{"compound": "β-cristobalite SiO2", "space_group": "I-42d", "method": "LDA", "E − E_rutile [meV/atom]": 6.52}